First-principles data

Q: What does ωB97M-V/SMD//B3LYP-D4 give for the aqueous-phase attack of the OH⁻ ion that cleaves the Si–N bond of Si(NH<sub>2</sub>)<sub>3</sub>-NH<sub>2</sub> (a cluster representing silicon nitride) (associative pathway, 3 additional explicit waters, etchant concentration 1 mol/L) (remark: this method missed its lab check)?
A: The electronic energy of the entrance-channel complex relative to the separated-reactant asymptote is -35.3 kJ/mol, the electronic energy of TS1 (Si–O bond formation) relative to the isolated reactants is -1.3 kJ/mol, the relative electronic energy of the first intermediate (adduct, separated reactants = 0) is -38.1 kJ/mol, the E<sub>el</sub>(TS2, H transfer) − E<sub>el</sub>(separated reactants) is -29.9 kJ/mol, the ΔE<sub>el</sub>(separated reactants → adduct IM2) is -54.4 kJ/mol and the relative electronic energy of TS3 (Si–N scission with H transfer, separated reactants = 0) is -52.5 kJ/mol.

Task: estimate the ωB97M-V/SMD//B3LYP-D4 result for the aqueous cleavage of the Si-O bond of Si(OSiH3)2(CH3)-OSiH3 (a cluster model of a low-k organosilicate) by HF with HCl (3 further explicit waters, etchant at 1 mol/L, its parts already together, associative path) (remark: this method missed its lab check).
Answer: electronic energy of the entrance-channel complex relative to the separated-reactant asymptote -36.1 kJ/mol, electronic energy of the first transition state (Si–F bond formation with 3 hydrogen transfers) with respect to the isolated reactants 5.1 kJ/mol, relative electronic energy of the first intermediate (adduct, separated reactants = 0) -22.9 kJ/mol, ΔE<sub>el</sub>(separated reactants → adduct IM2) -23.1 kJ/mol, relative electronic energy of TS2 (Si-O scission, separated reactants as zero) -21.9 kJ/mol and electronic energy of the product complex relative to the isolated reactants -55.1 kJ/mol

Task: estimate the ωB97M-V/SMD//B3LYP-D4 result for the aqueous cleavage of the Si-O bond of Si(OSiH3)2(OH)-OSiH3 (a cluster model of SiO2) by HO2⁻ (keeping its O-O bond) (3 further explicit waters, etchant at 1 mol/L, associative path) (remark: this method missed its lab check).
Answer: electronic energy of the entrance-channel complex relative to the separated-reactant asymptote -83.0 kJ/mol, electronic energy of TS1 (Si–O bond formation) relative to the isolated reactants -33.2 kJ/mol, electronic energy change on forming the intermediate adduct from the isolated reactants -78.9 kJ/mol, relative electronic energy of TS2 (Si-O scission, separated reactants as zero) -27.4 kJ/mol and electronic energy of the product complex relative to the isolated reactants -59.0 kJ/mol

Q: What does ωB97M-V/SMD//B3LYP-D4 give for Si–O bond cleavage in Si(OH)F<sub>2</sub>-OSiH<sub>3</sub> (a cluster model of SiO<sub>2</sub>) by aqueous F⁻ in the presence of NH<sub>4</sub>⁺ (extra explicit H2O: 3, etchant: 1 mol/L, preassociated, mechanism: associative) (remark: this method missed its lab check)?
A: The electronic energy of the entrance-channel complex relative to the separated-reactant asymptote is -49.8 kJ/mol, the electronic energy of TS1 (Si–F bond formation) relative to the isolated reactants is -53.8 kJ/mol, the relative electronic energy of the first intermediate (adduct, separated reactants = 0) is -86.7 kJ/mol, the electronic energy of TS2 (Si–O bond formation) relative to separated reactants is -51.6 kJ/mol, the ΔE<sub>el</sub>(separated reactants → adduct IM2) is -73.3 kJ/mol and the third transition-state electronic energy for 3 hydrogen transfers, referenced to infinitely separated reactants is -23.8 kJ/mol.

Q: What does ωB97M-V/SMD//B3LYP-D4 give for the wet-etch step in which aqueous OH⁻ breaks the Ge-Si bond of Ge(OSiH<sub>3</sub>)(SiH<sub>3</sub>)<sub>2</sub>-SiH<sub>3</sub> (cluster model for SiGe with native oxide on top) (associative pathway, 3 additional explicit waters, etchant concentration 1 mol/L) (remark: this method missed its lab check)?
A: The electronic energy of the entrance-channel complex relative to the separated-reactant asymptote is -32.7 kJ/mol, the E<sub>el</sub>(TS1) − E<sub>el</sub>(separated reactants) for Ge–O bond formation with H transfer is -36.2 kJ/mol, the relative electronic energy of the first intermediate (adduct, separated reactants = 0) is -63.5 kJ/mol, the electronic energy of IM2 (bond cleaved, new group attached to the centre) with respect to the isolated reactants is 15.5 kJ/mol, the TS3 electronic energy (H transfer, vs. free reactants) is 36.2 kJ/mol and the electronic energy of the product complex relative to the isolated reactants is -60.2 kJ/mol.

Q: What does ωB97M-V/SMD//B3LYP-D4 give for Ge-Si cleavage by aqueous HF/CH3COOH in a Ge(SiH<sub>3</sub>)(OH)<sub>2</sub>-SiH<sub>3</sub> cluster representing SiGe (extra explicit H2O: 3, etchant: 1 mol/L, preassociated, mechanism: associative) (remark: this method missed its lab check)?
A: The electronic energy of the entrance-channel complex relative to the separated-reactant asymptote is -41.1 kJ/mol, the electronic energy of the first transition state (Ge–F bond formation with 2 hydrogen transfers) with respect to the isolated reactants is 8.0 kJ/mol, the electronic energy change on forming the intermediate adduct from the isolated reactants is -19.0 kJ/mol, the electronic energy of TS2 (Ge-Si bond cleavage and H transfer) relative to the separated reactants is 85.1 kJ/mol and the electronic energy of the product complex relative to the isolated reactants is -75.2 kJ/mol.

Task: estimate the ωB97M-V/SMD//B3LYP-D4 result for the aqueous cleavage of the Si-O bond of Si(OSi(OH)3)2F-OSi(OH)3 (a cluster model of SiO2) by H3PO4 (associative pathway, 3 additional explicit waters, etchant concentration 1 mol/L) (remark: this method missed its lab check).
Answer: electronic energy of the entrance-channel complex relative to the separated-reactant asymptote -74.0 kJ/mol, electronic energy of TS1 (Si–O bond formation) relative to the isolated reactants -34.9 kJ/mol, electronic energy change on forming the intermediate adduct from the isolated reactants -39.9 kJ/mol, electronic energy of TS2 (Si-O bond cleavage and H transfer) relative to the separated reactants -6.5 kJ/mol and electronic energy of the product complex relative to the isolated reactants -54.9 kJ/mol

Task: estimate the ωB97M-V/SMD//B3LYP-D4 result for Si–Si bond breaking by F⁻ attack on Si(SiH<sub>3</sub>)<sub>3</sub>-SiH<sub>3</sub> in water (cluster model for Si) (explicit solvation by 3 extra waters, 1 molar etchant, direct channel, not via an adduct) (remark: this method missed its lab check).
Answer: electronic energy of the entrance-channel complex relative to the separated-reactant asymptote -30.1 kJ/mol, electronic energy of the first transition state relative to the separated reactants (Si-F forms and Si-Si breaks) 69.1 kJ/mol, relative electronic energy of the bond-cleaved intermediate with a new group on the central atom (separated reactants as zero) 51.8 kJ/mol, electronic energy of the second transition state relative to the separated reactants (Si-O forms and H transfer) 73.2 kJ/mol and electronic energy of the product complex relative to the isolated reactants -53.3 kJ/mol

Task: estimate the ωB97M-V/SMD//B3LYP-D4 result for aqueous-phase scission of the germanium–oxygen bond in GeF<sub>3</sub>-OGe(OH)<sub>3</sub> (a molecular model for GeO<sub>2</sub>) by H<sub>2</sub>O<sub>2</sub> (whose oxygen–oxygen bond stays intact) (associative pathway, 3 additional explicit waters, etchant concentration 1 mol/L) (remark: this method missed its lab check).
Answer: electronic energy of the entrance-channel complex relative to the separated-reactant asymptote -42.5 kJ/mol, relative electronic energy of the first intermediate (adduct, separated reactants = 0) -71.2 kJ/mol, E<sub>el</sub>(TS2, H transfer) − E<sub>el</sub>(separated reactants) -68.5 kJ/mol, ΔE<sub>el</sub>(separated reactants → adduct IM2) -84.8 kJ/mol, ΔE‡_elec (separated reactants → TS3, Ge–O bond formation) -73.4 kJ/mol and IM3 adduct electronic energy (vs. free reactants) -94.2 kJ/mol

Task: estimate the ωB97M-V/SMD//B3LYP-D4 result for the aqueous cleavage of the Si-Si bond of SiH2(SiH3)-SiH3 (a cluster model of silicon) by F⁻ (no further explicit waters, etchant at 1 mol/L) (remark: this method missed its lab check; with so few waters the separated reactants lie too high, so the etchant seems too reactive).
Answer: electronic energy of the entrance-channel complex relative to the separated-reactant asymptote -2.4 kJ/mol and electronic energy of the product complex relative to the isolated reactants -7.2 kJ/mol

Q: What does ωB97M-V/SMD//B3LYP-D4 give for the aqueous oxidation of the Ge-Ge bond of GeH2(GeH3)-GeH3 (a cluster model of germanium) by peracetic acid with HF (one-step oxidation mechanism, with 3 additional explicit waters, etchant as a preformed complex at 1 M) (remark: this method missed its lab check)?
A: The electronic energy of the entrance-channel complex relative to the separated-reactant asymptote is -23.5 kJ/mol and the electronic energy of the product complex relative to the isolated reactants is -409.3 kJ/mol.

Task: estimate the ωB97M-V/SMD//B3LYP-D4 result for Si–Ge bond cleavage in SiH(GeH<sub>3</sub>)<sub>2</sub>-GeH<sub>3</sub> (a cluster model of SiGe) by HF<sub>2</sub>⁻ in aqueous solution (associative pathway, 3 additional explicit waters, etchant concentration 1 mol/L) (remark: this method missed its lab check).
Answer: electronic energy of the entrance-channel complex relative to the separated-reactant asymptote -25.0 kJ/mol, electronic energy of the first transition state (Si–F bond formation with 2 hydrogen transfers) with respect to the isolated reactants 14.2 kJ/mol, relative electronic energy of the first intermediate (adduct, separated reactants = 0) 0.6 kJ/mol, electronic energy of IM2 (bond cleaved, new group attached to the centre) with respect to the isolated reactants 30.1 kJ/mol, electronic energy of the third transition state relative to the separated reactants (Si-F forms and H transfer) 35.7 kJ/mol and electronic energy of the third intermediate relative to the separated reactants (with the bond broken and a new group on the center) 25.0 kJ/mol

Task: estimate the ωB97M-V/SMD//B3LYP-D4 result for the aqueous cleavage of the Si-Ge bond of SiH(GeH3)F-GeH3 (a cluster model of SiGe) by HF2⁻ (3 further explicit waters, etchant at 1 mol/L, associative path) (remark: this method missed its lab check).
Answer: electronic energy of the entrance-channel complex relative to the separated-reactant asymptote -39.4 kJ/mol, relative electronic energy of the first intermediate (adduct, separated reactants = 0) -50.6 kJ/mol, electronic energy of IM2 (bond cleaved, new group attached to the centre) with respect to the isolated reactants -15.8 kJ/mol, electronic energy of the third transition state relative to the separated reactants (Si-F forms and H transfer) -12.8 kJ/mol, electronic energy of the third intermediate relative to the separated reactants (with the bond broken and a new group on the center) -34.0 kJ/mol and electronic energy of the fourth transition state relative to the separated reactants (2 H transfers) -30.3 kJ/mol

Task: estimate the ωB97M-V/SMD//B3LYP-D4 result for Si-H bond cleavage in Si(OSiH<sub>3</sub>)(SiH<sub>3</sub>)<sub>2</sub>-H (cluster model of Si native oxide) by aqueous HF<sub>2</sub>⁻ (associative pathway, 3 additional explicit waters, etchant concentration 1 mol/L) (remark: this method missed its lab check).
Answer: electronic energy of the entrance-channel complex relative to the separated-reactant asymptote -24.8 kJ/mol, electronic energy change on forming the intermediate adduct from the isolated reactants -26.4 kJ/mol, electronic energy of the second transition state relative to the separated reactants (Si-F forms, Si-H breaks and H transfer) 3.4 kJ/mol and electronic energy of the product complex relative to the isolated reactants -122.9 kJ/mol

Task: estimate the ωB97M-V/SMD//B3LYP-D4 result for the aqueous oxidation of the Si-Ge bond of Si(GeH3)3-GeH3 (a cluster model of SiGe) by peracetic acid (3 further explicit waters, etchant at 1 mol/L, one-step oxidation) (remark: this method missed its lab check).
Answer: electronic energy of the entrance-channel complex relative to the separated-reactant asymptote -32.9 kJ/mol, electronic energy of the transition state relative to the separated reactants (Si-O forms, Ge-O forms, Si-Ge breaks, O-O breaks and H transfer) 76.1 kJ/mol and electronic energy of the product complex relative to the isolated reactants -445.9 kJ/mol

Task: estimate the ωB97M-V/SMD//B3LYP-D4 result for Si–O bond cleavage in Si(OSiH<sub>3</sub>)<sub>2</sub>F-OSiH<sub>3</sub> (a cluster model of SiO<sub>2</sub>) by H<sub>2</sub>F<sub>3</sub>⁻ in aqueous solution (associative pathway, 3 additional explicit waters, etchant concentration 1 mol/L) (remark: this method missed its lab check).
Answer: electronic energy of the entrance-channel complex relative to the separated-reactant asymptote -39.7 kJ/mol, E<sub>el</sub>(TS1) − E<sub>el</sub>(separated reactants) for Si–F bond formation with H transfer -34.0 kJ/mol, electronic energy change on forming the intermediate adduct from the isolated reactants -66.9 kJ/mol, electronic energy of transition state 2, where the silicon–oxygen bond breaks and 2 hydrogen transfers occur, relative to infinitely separated reactants -24.5 kJ/mol and electronic energy of the product complex relative to the isolated reactants -81.9 kJ/mol

Q: What does ωB97M-V/SMD//B3LYP-D4 give for the aqueous Sc(OH)<sub>2</sub>(H<sub>2</sub>O)-NHSc(OH)<sub>2</sub>(H<sub>2</sub>O) + HCl reaction (Sc–N cleavage, ScN cluster model) (3 more waters included explicitly, 1 mol dm⁻³ etchant with its components already associated, metal first takes up the new ligand) (remark: this method missed its lab check; includes the metal's uptake of water; the metal may hold too few waters; forms with a further bridge, which can be much lower, were left out)?
A: The electronic energy of the entrance-channel complex relative to the separated-reactant asymptote is -206.7 kJ/mol, the electronic energy of TS1 (Sc–Cl bond formation) relative to the isolated reactants is -165.3 kJ/mol, the electronic energy of the intermediate (bond intact, new non-water ligand on the metal) relative to separated reactants is -206.0 kJ/mol, the electronic energy of TS2 (Sc-N bond cleavage and H transfer) relative to the separated reactants is -144.9 kJ/mol and the electronic energy of the product complex relative to the isolated reactants is -240.6 kJ/mol.

Q: What does ωB97M-V/SMD//B3LYP-D4 give for the aqueous oxidation of the Si-H bond of Si(SiH3)3-H (a cluster model of silicon) by peracetic acid (3 further explicit waters, etchant at 1 mol/L, one-step oxidation) (remark: this method missed its lab check)?
A: The electronic energy of the entrance-channel complex relative to the separated-reactant asymptote is -29.7 kJ/mol and the electronic energy of the product complex relative to the isolated reactants is -443.7 kJ/mol.

Task: estimate the ωB97M-V/SMD//B3LYP-D4 result for aqueous-phase water attack on the phosphosilicate glass (PSG) model cluster PO(OH)<sub>2</sub>-OSi(OH)<sub>3</sub> with rupture of the P–O bond (in neat water with 3 additional explicit waters, associative route) (remark: this method missed its lab check).
Answer: electronic energy of the entrance-channel complex relative to the separated-reactant asymptote -82.0 kJ/mol, E<sub>el</sub>(TS1) − E<sub>el</sub>(separated reactants) for P–O bond formation with H transfer 53.5 kJ/mol, relative electronic energy of the first intermediate (adduct, separated reactants = 0) 43.3 kJ/mol, E<sub>el</sub>(TS2, H transfer) − E<sub>el</sub>(separated reactants) 41.6 kJ/mol, ΔE<sub>el</sub>(separated reactants → adduct IM2) 12.7 kJ/mol and relative electronic energy of TS3 (P–O scission with H transfer, separated reactants = 0) 43.7 kJ/mol

Task: estimate the ωB97M-V/SMD//B3LYP-D4 result for the aqueous VO(OH)<sub>2</sub>-OVO(OH)<sub>2</sub> + H<sub>3</sub>PO<sub>4</sub> reaction (V–O cleavage, V<sub>2</sub>O<sub>5</sub> cluster model) (1 M etchant, 3 more waters treated explicitly, bond from the metal to the incoming group forms first) (remark: this method missed its lab check; includes the metal's uptake of water; the metal may hold too few waters; forms with a further bridge, which can be much lower, were left out).
Answer: electronic energy of the entrance-channel complex relative to the separated-reactant asymptote -45.2 kJ/mol, electronic energy of TS1 (V–O bond formation) relative to the isolated reactants -34.4 kJ/mol, first-intermediate electronic energy (after the metal binds a new group other than water, before bond cleavage) referenced to the reactants at infinite separation -72.0 kJ/mol, E<sub>el</sub>(TS2, H transfer) − E<sub>el</sub>(separated reactants) -38.0 kJ/mol, second-intermediate electronic energy (bond not yet cleaved, incoming non-water group coordinated to the metal, zero at infinitely separated reactants) -54.9 kJ/mol and electronic energy of TS3 (V-O bond cleavage) relative to the separated reactants -29.2 kJ/mol

Task: estimate the ωB97M-V/SMD//B3LYP-D4 result for the aqueous cleavage of the Si-Cl bond of Si(OSiH3)(OH)2-Cl (a cluster model of SiO2 with leftover Cl) by water (3 further explicit waters, in pure water, direct path with no adduct) (remark: this method missed its lab check).
Answer: electronic energy of the entrance-channel complex relative to the separated-reactant asymptote -41.1 kJ/mol, electronic energy of the transition state relative to the separated reactants (Si-O forms, Si-Cl breaks and H transfer) -8.8 kJ/mol and electronic energy of the product complex relative to the isolated reactants -78.7 kJ/mol

Task: estimate the ωB97M-V/SMD//B3LYP-D4 result for the attack of HF<sub>2</sub>⁻, accompanied by NH<sub>4</sub>⁺, that cleaves the Si–O bond of Si(OH)<sub>2</sub>F-OSi(OH)<sub>3</sub> (a molecular model of SiO<sub>2</sub>) in water (extra explicit H2O: 3, etchant: 1 mol/L, preassociated, mechanism: associative) (remark: this method missed its lab check).
Answer: electronic energy of the entrance-channel complex relative to the separated-reactant asymptote -66.2 kJ/mol, electronic energy of TS1 (Si–F bond formation) relative to the isolated reactants -57.4 kJ/mol, relative electronic energy of the first intermediate (adduct, separated reactants = 0) -81.6 kJ/mol, electronic energy of the second transition state (2 hydrogen transfers) with respect to the isolated reactants -40.2 kJ/mol, ΔE<sub>el</sub>(separated reactants → adduct IM2) -47.2 kJ/mol and electronic energy of TS3 (Si-O bond cleavage) relative to the separated reactants -42.8 kJ/mol

Task: estimate the ωB97M-V/SMD//B3LYP-D4 result for the aqueous cleavage of the Si-O bond of Si(C2H5)(OH)2-OSiH3 (a cluster model of a low-k film or a silane's monolayer) by F⁻ (3 further explicit waters, etchant at 1 mol/L, associative path) (remark: this method missed its lab check).
Answer: electronic energy of the entrance-channel complex relative to the separated-reactant asymptote -58.8 kJ/mol, electronic energy of TS1 (Si–F bond formation) relative to the isolated reactants -23.6 kJ/mol, electronic energy change on forming the intermediate adduct from the isolated reactants -40.0 kJ/mol, relative electronic energy of TS2 (Si-O scission, separated reactants as zero) -15.3 kJ/mol and electronic energy of the product complex relative to the isolated reactants -34.4 kJ/mol

Task: estimate the ωB97M-V/SMD//B3LYP-D4 result for the aqueous cleavage of the Si-Si bond of SiH2(OH)-SiH2CH3 (a cluster model of carbon-doped silicon) by HF (associative pathway, 3 additional explicit waters, etchant concentration 1 mol/L) (remark: this method missed its lab check).
Answer: electronic energy of the entrance-channel complex relative to the separated-reactant asymptote -31.3 kJ/mol, electronic energy of the first transition state (Si–F bond formation with 2 hydrogen transfers) with respect to the isolated reactants 2.2 kJ/mol, electronic energy change on forming the intermediate adduct from the isolated reactants -1.7 kJ/mol, electronic energy of the second transition state relative to the separated reactants (Si-Si breaks and H transfer) 52.2 kJ/mol and electronic energy of the product complex relative to the isolated reactants -151.8 kJ/mol

Task: estimate the ωB97M-V/SMD//B3LYP-D4 result for the aqueous cleavage of the W-O bond of WO2(OH)-OWO2OH (a cluster model of WO3) by OH⁻ (3 further explicit waters, etchant at 1 mol/L, hydrolysis) (remark: this method missed its lab check; includes the metal's uptake of water; the metal may hold too few waters; forms with a further bridge, which can be much lower, were left out).
Answer: electronic energy of the entrance-channel complex relative to the separated-reactant asymptote -214.0 kJ/mol, electronic energy change from isolated reactants to the transition state for tungsten–oxygen bond cleavage -156.0 kJ/mol and electronic energy of the product complex relative to the isolated reactants -167.5 kJ/mol

Q: What does ωB97M-V/SMD//B3LYP-D4 give for Si–Si bond cleavage by aqueous OH⁻ at the (111)-like Si(OH)-Si corner site of the H-terminated Si10 cage cluster (explicit solvation by 3 extra waters, 1 molar etchant, direct channel, not via an adduct) (remark: this method missed its lab check)?
A: The electronic energy of the entrance-channel complex relative to the separated-reactant asymptote is -81.9 kJ/mol, the electronic energy of the first transition state relative to the separated reactants (Si-O forms, Si-Si breaks and H transfer) is -3.9 kJ/mol, the relative electronic energy of the bond-cleaved intermediate with a new group on the central atom (separated reactants as zero) is -62.7 kJ/mol, the E<sub>el</sub>(TS2, H transfer) − E<sub>el</sub>(separated reactants) is -40.4 kJ/mol and the electronic energy of the product complex relative to the isolated reactants is -144.2 kJ/mol.

Q: What does ωB97M-V/SMD//B3LYP-D4 give for Si–O bond cleavage in Si(OSiH<sub>3</sub>)F<sub>2</sub>-OSiH<sub>3</sub> (a cluster model of SiO<sub>2</sub>) by H<sub>3</sub>PO<sub>4</sub> together with H<sub>3</sub>O⁺ in aqueous solution (extra explicit H2O: 3, etchant: 1 mol/L, preassociated, mechanism: associative) (remark: this method missed its lab check)?
A: The electronic energy of the entrance-channel complex relative to the separated-reactant asymptote is -38.7 kJ/mol, the electronic energy of TS1 (Si–O bond formation) relative to the isolated reactants is -20.1 kJ/mol, the relative electronic energy of the first intermediate (adduct, separated reactants = 0) is -24.8 kJ/mol, the E<sub>el</sub>(TS2, H transfer) − E<sub>el</sub>(separated reactants) is -7.9 kJ/mol, the ΔE<sub>el</sub>(separated reactants → adduct IM2) is -15.8 kJ/mol and the IM3 adduct electronic energy (vs. free reactants) is -13.2 kJ/mol.

Task: estimate the ωB97M-V/SMD//B3LYP-D4 result for the aqueous cleavage of the Al-O bond of Al(OH)2(H2O)-OSi(OH)3 (a cluster model of a silicate of Al) by HCl (3 further explicit waters, etchant at 1 mol/L, its parts already together, a path on which the metal first binds the new group) (remark: this method missed its lab check; includes the metal's uptake of water; the metal may hold too few waters; forms with a further bridge, which can be much lower, were left out).
Answer: electronic energy of the entrance-channel complex relative to the separated-reactant asymptote -95.4 kJ/mol, electronic energy of TS1 (Al–Cl bond formation) relative to the isolated reactants -82.6 kJ/mol, first-intermediate electronic energy (after the metal binds a new group other than water, before bond cleavage) referenced to the reactants at infinite separation -91.4 kJ/mol, E<sub>el</sub>(TS2, H transfer) − E<sub>el</sub>(separated reactants) -58.3 kJ/mol, second-intermediate electronic energy (bond not yet cleaved, incoming non-water group coordinated to the metal, zero at infinitely separated reactants) -68.7 kJ/mol and electronic energy of TS3 (Al-O bond cleavage) relative to the separated reactants -62.0 kJ/mol

Task: estimate the ωB97M-V/SMD//B3LYP-D4 result for the aqueous oxidation of the Si-Si bond of Si(GeH3)2(OH)-SiH3 (a cluster model of SiGe) by HO2⁻ (3 more waters included explicitly, 1 mol dm⁻³ etchant, oxidation proceeds stepwise) (remark: this method missed its lab check).
Answer: electronic energy of the entrance-channel complex relative to the separated-reactant asymptote -73.8 kJ/mol, electronic energy of TS1 (Si–O bond formation) relative to the isolated reactants -45.6 kJ/mol, electronic energy change on forming the intermediate adduct from the isolated reactants -67.7 kJ/mol, electronic energy of the second transition state relative to the separated reactants (Si-O forms, Si-Si breaks, O-O breaks and 2 H transfers) -32.5 kJ/mol and electronic energy of the product complex relative to the isolated reactants -595.0 kJ/mol

Task: estimate the ωB97M-V/SMD//B3LYP-D4 result for Si–Ge bond cleavage in Si(GeH<sub>3</sub>)F<sub>2</sub>-GeH<sub>3</sub> (a cluster model of SiGe) by OH⁻ in aqueous solution (associative pathway, 3 additional explicit waters, etchant concentration 1 mol/L) (remark: this method missed its lab check).
Answer: electronic energy of the entrance-channel complex relative to the separated-reactant asymptote -24.5 kJ/mol, electronic energy of the first transition state (Si–O bond formation with 2 hydrogen transfers) with respect to the isolated reactants -22.4 kJ/mol, relative electronic energy of the first intermediate (adduct, separated reactants = 0) -130.2 kJ/mol, relative electronic energy of TS2 (Si-Ge scission, separated reactants as zero) -102.6 kJ/mol, electronic energy of IM2 (bond cleaved, new group attached to the centre) with respect to the isolated reactants -110.7 kJ/mol and TS3 electronic energy (H transfer, vs. free reactants) -91.7 kJ/mol

Task: estimate the ωB97M-V/SMD//B3LYP-D4 result for Si–O bond cleavage in Si(OSiH<sub>3</sub>)<sub>2</sub>F-OSiH<sub>3</sub> (a cluster model of SiO<sub>2</sub>) by NH<sub>2</sub>O⁻ in aqueous solution (associative pathway, 3 additional explicit waters, etchant concentration 1 mol/L) (remark: this method missed its lab check).
Answer: electronic energy of the entrance-channel complex relative to the separated-reactant asymptote -50.7 kJ/mol, E<sub>el</sub>(TS1) − E<sub>el</sub>(separated reactants) for Si–O bond formation with H transfer -29.1 kJ/mol, relative electronic energy of the first intermediate (adduct, separated reactants = 0) -118.9 kJ/mol, electronic energy of TS2 (Si–O bond formation) relative to separated reactants -73.3 kJ/mol, ΔE<sub>el</sub>(separated reactants → adduct IM2) -102.9 kJ/mol and electronic energy of TS3 (Si-O bond cleavage) relative to the separated reactants -60.6 kJ/mol

Q: What does ωB97M-V/SMD//B3LYP-D4 give for the aqueous cleavage of the Si-N bond of Si(NHSiH3)2(OH)-NHSiH3 (a cluster model of silicon nitride) by NH2OH (by its O) (associative pathway, 3 additional explicit waters, etchant concentration 1 mol/L) (remark: this method missed its lab check)?
A: The electronic energy of the entrance-channel complex relative to the separated-reactant asymptote is -37.2 kJ/mol, the electronic energy of TS1 (Si–O bond formation) relative to the isolated reactants is -10.0 kJ/mol, the relative electronic energy of the first intermediate (adduct, separated reactants = 0) is -22.9 kJ/mol, the E<sub>el</sub>(TS2, H transfer) − E<sub>el</sub>(separated reactants) is 5.1 kJ/mol, the ΔE<sub>el</sub>(separated reactants → adduct IM2) is -43.1 kJ/mol and the IM3 adduct electronic energy (vs. free reactants) is -41.7 kJ/mol.